LAK with a full core hole on r²SCAN geometries run on a-InGaO (In:Ga = 1:5), O atom (neighbours Ga at 1.91 Å (which has 5 O), In at 2.12 Å (6 O), In at 2.13 Å (5 O); 2.78 Å from the defect) at an O vacancy (charge 0; the missing O was bonded to 1 In and 2 Ga; nearest metals In at 1.5 Å, Ga at 1.8 Å, Ga at 2.5 Å, Ga at 3.4 Å and Ga at 3.7 Å), broadened by 1 eV, energy scale aligned to the experimental peak of ZnO (remark: such values missed their lab check; a learned potential made the glass) finished: onset of the O K-edge absorption (where the cross-section reaches 0.25 Mb) = 531.56 eV, centroid of the O K-edge absorption (over 528 to 548 eV) = 538.60 eV, peak energy of the O K-edge absorption (1st of 4 peaks) = 533.0 eV, peak energy of the O K-edge absorption (2nd of 4 peaks) = 535.3 eV, peak energy of the O K-edge absorption (3rd of 4 peaks) = 539.1 eV, peak energy of the O K-edge absorption (4th of 4 peaks) = 543.3 eV
LAK with a full core hole on r²SCAN geometries run on a-In–Ga–Zn–O with cation ratio In:Ga:Zn = 3:2:1, O atom (neighbours Zn at 2.05 Å (which has 5 O), Ga at 2.09 Å (5 O), In at 2.23 Å (6 O), In at 2.26 Å (6 O)), quenched, defect-free, sample ID 1, 1 eV broadening applied, energy calibrant: measured ZnO peak (remark: such values missed their lab check; a learned potential made the glass) finished: onset of the O K-edge absorption (where the cross-section reaches 0.25 Mb) = 531.53 eV, centroid of the O K-edge absorption (over 528 to 548 eV) = 538.38 eV, peak energy of the O K-edge absorption (1st of 3 peaks) = 534.0 eV, peak energy of the O K-edge absorption (2nd of 3 peaks) = 538.1 eV, peak energy of the O K-edge absorption (3rd of 3 peaks) = 545.2 eV
r²SCAN with half a core hole run on low-density non-crystalline InGaZnO4 (mass density 4.75 g/cm³), O atom (neighbours Zn at 1.84 Å (which has 3 O), Zn at 1.91 Å (4 O), In at 2.02 Å (4 O)), quenched sample #6, defects: none, rearranged to lower energy, broadening: 1 eV, energy calibration: measured ZnO peak (remark: such values missed their lab check; a learned potential made the glass) finished: onset of the O K-edge absorption (where the cross-section reaches 0.25 Mb) = 531.86 eV, centroid of the O K-edge absorption (over 528 to 548 eV) = 538.73 eV, peak energy of the O K-edge absorption (1st of 3 peaks) = 534.9 eV, peak energy of the O K-edge absorption (2nd of 3 peaks) = 537.2 eV, peak energy of the O K-edge absorption (3rd of 3 peaks) = 543.8 eV